DFT results

With r²SCAN, we obtain for UTi3Tc4 in Pmmm a bulk modulus of 204 GPa.
With a search for surface states (r2SCAN+rVV10), we obtain for orthorhombic LaNdSe3 in Pnma, No. 62 (remark: 4f levels left out) a calculated semilocal surface band gap of 0.87 eV.
Calculations on the (31-3) face of monoclinic In5Sn2Bi5 in C2/m, No. 12 with RPBE yield a surface energy of 0.15 J/m².
Calculations on MgZr5In3 in P63/mcm with r²SCAN yield a density of 6.86 g/cm³, an energy above competing phases of 8 meV/atom, a cohesive energy of 4.48 eV/atom and a states at Fermi level of 0.74 per eV per atom.
Calculations on the (-212) surface of Zr4Nb3N8 in P-1 with r²SCAN yield a surface energy of 1.38 J/m².
Calculations on monoclinic Ga2Se5 in C2/m, No. 12 with r2SCAN+rVV10 yield a volume of 24.9 Å³ per atom.
Calculations on tetragonal CaZrN2 in I4_1/amd, No. 141 with r²SCAN yield a volume of 13.2 Å³ per atom.
Calculations on orthorhombic Pr2Tb3Si4 in Pnma, No. 62 with r²SCAN yield a bulk modulus of 76 GPa.
With HSE06, we obtain for AgBiW2O8 in C2/m a volume of 13.7 Å³ per atom.
With HSE06, we obtain for orthorhombic SrNb2O4 in Pbcm, No. 57 (remark: without LO-TO splitting) a highest zone-center phonon frequency of 719 cm⁻¹.
With r²SCAN, we obtain for tetragonal Pd5TlAs in P4/mmm, No. 123 a density of 11.65 g/cm³, an energy above competing phases of -56 meV/atom, a cohesive energy of 4.01 eV/atom and a states at Fermi level of 0.16 per eV per atom.
Calculations on orthorhombic TiWNi6 in Pmm2, No. 25 with r²SCAN yield a density of 10.53 g/cm³, an energy above competing phases of 14 meV/atom, a cohesive energy of 5.32 eV/atom and a states at Fermi level of 0.71 per eV per atom.
With r²SCAN, we obtain for the (021) face of monoclinic Ba3SrRu2O9 in C2/c, No. 15 (remark: may be polar) a surface energy of 0.98 J/m².
Calculations on the (010) surface of CuGe2P3 in Cc with r2SCAN+rVV10 yield a semilocal electron affinity of 4.61 eV and a semilocal ionisation energy of 4.80 eV.
Calculations on hexagonal Ta5Ge3B in P6_3/mcm, No. 193 with r²SCAN yield a formation energy of -0.50 eV per atom.
Calculations on the (110) face of triclinic YGa31O48 in P1, No. 1 with r²SCAN yield a surface energy of 1.36 J/m².
With r2SCAN+rVV10, we obtain for the (101) face of tetragonal KAg2AsSe4 in I-42m, No. 121 (atoms: as cut) a semilocal ionisation energy of 3.21 eV and a semilocal electron affinity of 3.02 eV.
Calculations on monoclinic Co3Ni5 in P2/m, No. 10 with r²SCAN yield a volume of 10.6 Å³ per atom.
Calculations on the (201) surface of Pd5Ga3 in Pbam with r²SCAN yield an adsorption energy of H by r2SCAN of -0.53 eV, an adsorption energy of S by r2SCAN of -1.323 eV and an adsorption energy of H less that of S by r2SCAN of 0.79 eV.
Calculations on the (21-31) face of hexagonal La2Pt7In12 in P-6, No. 174 with RPBE yield an adsorption energy of C by RPBE of 3.13 eV, an adsorption energy of CH3 by RPBE of 0.56 eV and an adsorption energy of C less that of CH3 by RPBE of 2.57 eV.
With the study of a defect (r2SCAN, against HSE06's band edges), we obtain for F_i in monoclinic Cu2CdGeTe2S2 in C2, No. 5 a defect's formation energy in mid-gap, under the growth that favours it of 1.07 eV and an interstitial's formation energy in mid-gap, from its element of -2.22 eV.
Calculations on the (001) face of tetragonal Rh4B in P4/mbm, No. 127 with r²SCAN yield a surface energy of 1.43 J/m².
Calculations on tetragonal ThNi2Si2 in I4/mmm, No. 139 with r²SCAN yield a density of 8.54 g/cm³, an energy above competing phases of 14 meV/atom, a cohesive energy of 5.77 eV/atom and a states at Fermi level of 0.51 per eV per atom. Experimentally, it has a density of 8.49 g/cm³ (ThCr2Si2 type, X-ray density, X-ray diffraction).
With r²SCAN, we obtain for the (111) face of orthorhombic WMnB2 in Amm2, No. 38 a surface energy of 2.71 J/m².